Crystal  Case  Functional  Remark  Result
bare Pd(111)  C atom (bonded to O and Mo, and to Pd of the surface; one of 2 alike) of intact adsorbed Mo(CO)6, coverage 0.95 per nm²  r²SCAN+rVV10  at best metastable, as a reacted form is lower  length of the C–O bond 1.17 Å; length of the C–Mo bond 2.26 Å; bond length between adsorbate C and surface Pd 1.96 Å; height above the topmost non-hydrogen atom of the adsorbate-free surface 2.1 Å
elementary step *CH₃CH₂OH → *CH₃CHOH + *H on Ru(0001) in the presence of 1.9 adsorbed MeCp per nm²  lateral cell area: 1.59 nm²  rev-vdW-DF2  -  dTS(C-H), breaking bond 1.53 Å; ν‡ (magnitude of the imaginary frequency, fixed slab) 898 cm^-1; q_Bader(ads) at the TS -0.20 e; zero-point energy correction to the forward activation energy -0.18 eV